Calculated properties

Compound & Space group & Case & Method & Remark & Formation energy [eV] \\
\hline
TaPtS2Se2 & P3m1 & neutral Ta vacancy, 24-atom cell, from the pure elements & r2SCAN+SOC & doubtful: it includes the strain energy of another functional's geometry & 3.36 \\